Simulation summary

crystal  space group  case  method  remark  result
clean Mo(110) surface  -  surface Mo atom (bonded to 10 Mo, and to Cl and Mo of the adsorbate; level with the adsorbate-free surface's top heavy atom; one of 2 alike) beside intact adsorbed MoCl5, coverage 0.89 × 10¹⁴ cm⁻²  r2SCAN+rVV10  may be in another magnetic state; at best metastable, as a reacted form is lower  lower end of the Mo–Mo bond-length range 2.64 Å; maximum Mo–Mo bond length 3.19 Å; molybdenum–chlorine bond distance to the adsorbate 2.52 Å; bond length from surface Mo to adsorbate Mo 2.59 Å
monoclinic HfO2  P2_1/c, No. 14  complex formed by N in an interstitial position and N in an interstitial position (N_i–N_i), charge +2, at a 3-fold site of O, C1 symmetry, local vibrational mode: the 3rd highest of 4  r2SCAN meta-GGA  its lab check passed, but had no case like this  ω_harm 1076 cm-1; ω_harm (¹⁴N → ¹⁵N at both defect N sites) 1049 cm-1; ¹⁸O-labelled mode wavenumber in the harmonic approximation (label replacing one ¹⁶O at 1.35 Å from the N of the defect) 1065 cm-1